With DFT-r2SCAN, we obtain for monoclinic BaSr₂S₃ in C2/c, #15 an enthalpy of formation of -2.46 eV atom⁻¹.
Calculations on rhombohedral AuSn₄Sb in R3̄m, #166 with PET-MAD-S 1.6 (machine-learned potential) yield an enthalpy of formation of 0.07 eV atom⁻¹.
With DFT (LDA), we obtain for TiIrGe in Pnma an enthalpy of formation of -0.74 eV atom⁻¹.
Calculations on monoclinic Au₆In₂Bi in C2/m, #12 with r2SCAN+SOC yield an enthalpy of formation of -0.02 eV atom⁻¹.
Calculations on cubic AuAgSn₄ in Fd3̄m, #227 with BEEF-vdW (remark: doubtful: it includes the strain energy of another functional's geometry) yield an enthalpy of formation of 0.03 eV atom⁻¹.
With DFT-PBEsol, we obtain for tetragonal UPt₂Ge₂ in I4/mmm, #139 an enthalpy of formation of -0.42 eV atom⁻¹.
With SCAN, we obtain for Mg4Ta2O9 in P3c1 (remark: doubtful: it includes the strain energy of another functional's geometry) an enthalpy of formation of -3.13 eV atom⁻¹.
With DFT-r2SCAN, we obtain for trigonal NbWCo₁₀ in P312, #149 an enthalpy of formation of 0.13 eV atom⁻¹.